First-principles data

According to DFT (r2SCAN), monoclinic HfCrCN [Cm] has a lattice constant a of 5.435 Å, a b lattice parameter of 3.162 Å and a unit-cell edge length c of 5.284 Å.

According to DFT (r2SCAN), Y2PdGe2 [P4/mbm] has a lattice constant a of 6.873 Å, a unit-cell edge length c of 4.367 Å, a mass density of 6.915 g cm⁻³, a mean nearest-neighbour distance of 2.733 Å and a minimum atomic pair distance r_min of 2.622 Å.

According to r²SCAN+rVV10, GeS [Amm2] has a lattice constant a of 3.580 Å, a b lattice parameter of 8.842 Å and a unit-cell edge length c of 8.095 Å.

At the DFT (r2SCAN) level, Ru_Fe in rhombohedral TaFeMg2O6 [R3] (substitution level 1/4) (remark: not the ground state) shows a lattice constant a of 5.142 Å, a unit-cell edge length c of 13.91 Å, a ⟨d⟩ from the doped site to its 3 NNs of 2.041 Å and a volume change per atom of 0.379 %.

At the DFT (r2SCAN) level, Ir substituting for Sn in LiNbO3-type ZnSnO3 [R3c] (1 in 8) shows a lattice constant a of 5.264 Å, a unit-cell edge length c of 13.96 Å, a ⟨d⟩ from the doped site to its 6 NNs of 2.026 Å and a volume change per atom of -0.671 %.

According to DFT (r2SCAN), La_Y (next to 2 Al, 10 Y and 1 Zn) in triclinic Al2ZnY8 [P-1] (substitution level 1/24) has a lattice constant a of 5.087 Å, a b lattice parameter of 6.753 Å, a unit-cell edge length c of 9.610 Å, a ⟨d⟩ from the doped site to its 13 NNs of 3.569 Å and a volume change per atom of 0.551 %.

At the r²SCAN+rVV10 level, Sb_Se (site 7 of 8) in triclinic MoWTa2Se8 [P1] (substitution level 1/16) shows a lattice constant a of 3.357 Å, a b lattice parameter of 5.843 Å, a unit-cell edge length c of 13.63 Å, a ⟨d⟩ from the doped site to its 3 NNs of 2.844 Å and a volume change per atom of 0.756 %.

According to rVV10, monoclinic Mo3TiSTe7 [Pm] has a lattice constant a of 6.241 Å, a b lattice parameter of 3.578 Å and a unit-cell edge length c of 13.99 Å.